[PBE+D3(BJ)] GaSeTeTl [No. 156], sheet, 1L (remark: doubtful): ionisation energy = 5.1 eV
[r2SCAN+rVV10] boron nitride, sheet: ionisation energy = 6.0 eV